First-principles data

Task: estimate the HSE06 result for Tl₄SrBaSe₄ (space group P2/m).
Answer: CBM effective mass 0.44 mₑ

Task: estimate the rVV10 result for 1T-Gd₂CCl₂ (remark: doubtful).
Answer: hole eff. mass (directional harmonic avg.) 1.008 mₑ

Task: estimate the r²SCAN result for SrBaO₂ (space group P4/mmm).
Answer: K_0 83 GPa

Task: estimate the SevenNet-l3i5 (machine-learned potential) result for TaCoNi2 (space group P4/mmm).
Answer: min. optical phonon freq. at Γ (imag. as negative) 121.3 1/cm